Simulation summary

According to r²SCAN, Al<sub>3</sub>O<sub>4</sub>(OH) (Cc) has a density ρ of 3.68 g/cm^3, a ΔE vs. competing phases of 180 meV/atom and an E<sub>coh</sub> per atom of 5.80 eV atom⁻¹.
According to r²SCAN, GdV (P4/nmm) has a density ρ of 7.30 g/cm^3, a ΔE vs. competing phases of 198 meV/atom, an E<sub>coh</sub> per atom of 4.15 eV atom⁻¹ and a total DOS at the Fermi energy of 0.82 per eV per atom.
At the r2SCAN+rVV10 level, YPtTiTe<sub>5</sub> (P2<sub>1</sub>/m) shows a density ρ of 7.12 g/cm^3, a ΔE vs. competing phases of 81 meV/atom, an E<sub>coh</sub> per atom of 4.38 eV atom⁻¹ and a total DOS at the Fermi energy of 0.29 per eV per atom.
According to r²SCAN, PbOs<sub>2</sub>O<sub>6</sub> (P-31m) has a density ρ of 9.03 g/cm^3, a ΔE vs. competing phases of 45 meV/atom and an E<sub>coh</sub> per atom of 5.18 eV atom⁻¹.
According to r²SCAN, Fe<sub>3</sub>SnSi (P4/nmm) has a density ρ of 7.16 g/cm^3, a ΔE vs. competing phases of 73 meV/atom, an E<sub>coh</sub> per atom of 4.49 eV atom⁻¹ and a total DOS at the Fermi energy of 0.59 per eV per atom.
At the r2SCAN+rVV10 level, NiTe (P-3m1) shows a density ρ of 7.05 g/cm^3, an E<sub>coh</sub> per atom of 3.86 eV atom⁻¹ and a total DOS at the Fermi energy of 0.687 per eV per atom. Experiment gives NiTe (NiAs type, P63/mmc) a density of 8.37 g/cm³ (X-ray density, X-ray powder diffraction). Experiment gives NiTe (P63/mmc) a cohesive energy of 660 kJ/mol (heats of formation).
At the r2SCAN+rVV10 level, Be<sub>4</sub>As<sub>2</sub>S (I-4m2) shows a density ρ of 3.56 g/cm^3, a ΔE vs. competing phases of 36 meV/atom and an E<sub>coh</sub> per atom of 3.99 eV atom⁻¹.
At the r2SCAN+rVV10 level, AuGaTiS<sub>4</sub> (P2<sub>1</sub>/c) shows a density ρ of 4.97 g/cm^3, a ΔE vs. competing phases of 11 meV/atom, an E<sub>coh</sub> per atom of 4.38 eV atom⁻¹ and a total DOS at the Fermi energy of 0.07 per eV per atom.
According to r²SCAN, BaLaTaO₅ (P2₁/c, #14) has a density ρ of 7.30 g/cm^3 and an E<sub>coh</sub> per atom of 6.97 eV atom⁻¹.
According to r2SCAN+rVV10, ZrO<sub>2</sub> (P2<sub>1</sub>/m) has a density ρ of 5.83 g/cm^3 and an E<sub>coh</sub> per atom of 7.67 eV atom⁻¹. In experiments on ZrO2 (monoclinic, P21/c), the cohesive energy is 7.562 eV per atom (0 K). In experiments on ZrO2 (phase not stated), the density is 5.68 g/cm³ (powder, 298 K).
According to r²SCAN, Cs<sub>4</sub>Au<sub>3</sub>Sn (I-43m) has a density ρ of 5.37 g/cm^3, a ΔE vs. competing phases of 52 meV/atom and an E<sub>coh</sub> per atom of 2.35 eV atom⁻¹.
At the r²SCAN level, Be7Si2O11 (P21) shows a density ρ of 3.03 g/cm^3, a ΔE vs. competing phases of 69 meV/atom and an E<sub>coh</sub> per atom of 6.27 eV atom⁻¹.
At the r2SCAN+rVV10 level, ScInSe<sub>3</sub> (Cmc2<sub>1</sub>) shows a density ρ of 4.96 g/cm^3, a ΔE vs. competing phases of 29 meV/atom and an E<sub>coh</sub> per atom of 4.29 eV atom⁻¹.
At the r²SCAN level, LaCdBiO (P4/nmm) shows a density ρ of 8.24 g/cm^3, a ΔE vs. competing phases of 7 meV/atom and an E<sub>coh</sub> per atom of 4.35 eV atom⁻¹.
At the r²SCAN level, Ba2LaTaO6 (C2/m) shows a density ρ of 7.08 g/cm^3, a ΔE vs. competing phases of -31 meV/atom and an E<sub>coh</sub> per atom of 6.68 eV atom⁻¹.
At the r²SCAN level, Sm<sub>4</sub>EuNi<sub>3</sub>C (Pmmn) shows a density ρ of 7.34 g/cm^3, a ΔE vs. competing phases of 58 meV/atom and a total DOS at the Fermi energy of 0.73 per eV per atom.
At the r2SCAN+rVV10 level, Al<sub>2</sub>GeSb<sub>2</sub> (Imm2) shows a density ρ of 4.41 g/cm^3, a ΔE vs. competing phases of 49 meV/atom and an E<sub>coh</sub> per atom of 3.57 eV atom⁻¹.
At the r²SCAN level, FePt<sub>3</sub> (I4/mmm) shows a density ρ of 18.09 g/cm^3, a ΔE vs. competing phases of 49 meV/atom, an E<sub>coh</sub> per atom of 5.68 eV atom⁻¹ and a total DOS at the Fermi energy of 0.78 per eV per atom. In the lab, FePt3 (isoferroplatinum, Pm-3m) shows a density of 18.41 g/cm³ (calculated from X-ray cell).
According to r²SCAN, CaAlSn<sub>5</sub> (P-3m1) has a density ρ of 5.01 g/cm^3, a ΔE vs. competing phases of 26 meV/atom, an E<sub>coh</sub> per atom of 3.35 eV atom⁻¹ and a total DOS at the Fermi energy of 0.12 per eV per atom.
According to r2SCAN+rVV10, Bi<sub>2</sub>Ni<sub>2</sub>S<sub>5</sub> (C2/m) has a density ρ of 6.52 g/cm^3, a ΔE vs. competing phases of 68 meV/atom and an E<sub>coh</sub> per atom of 3.78 eV atom⁻¹.
At the r²SCAN level, Zn<sub>2</sub>GaSbN<sub>4</sub> (I-4) shows a density ρ of 6.31 g/cm^3, a ΔE vs. competing phases of 31 meV/atom and an E<sub>coh</sub> per atom of 3.60 eV atom⁻¹.
According to r2SCAN+U, Fe2O3 (Imma) has a density ρ of 4.77 g/cm^3 and a ΔE vs. competing phases of 78 meV/atom. Measurements on Fe2O3 (hematite, R-3c) find a density of 5.26 g/cm³ (specific gravity).
At the r²SCAN level, SrAgNbO<sub>4</sub> (Cccm) shows a density ρ of 5.48 g/cm^3, a ΔE vs. competing phases of 42 meV/atom and an E<sub>coh</sub> per atom of 5.71 eV atom⁻¹.
According to r²SCAN, MnTcO3 (Pnma) has a density ρ of 6.27 g/cm^3, a ΔE vs. competing phases of 36 meV/atom and an E<sub>coh</sub> per atom of 5.37 eV atom⁻¹.